DFT results

formula, case, theory, remark, electronic energy of the S = 3/2 state relative to the S = 1/2 state [eV]
gaseous FeCpEt(CO)2⁻, "doublet, anion of: dicarbonyl(cyclopentadienyl)(ethyl)iron", B2GP-PLYP-D3(BJ)//ωB97X-D3(BJ), spin-contaminated, 0.91